CaCuOTe (P4/nmm); r²SCAN+D3(BJ) (remark: doubtful); D(E) averaged from about 0.2 eV below to about 0.2 eV above E_F 0.760 states/eV per atom
MgGa2SiN4 (I-42m); SevenNet-0 (machine-learned potential); formation energy from the elements -0.86 eV per atom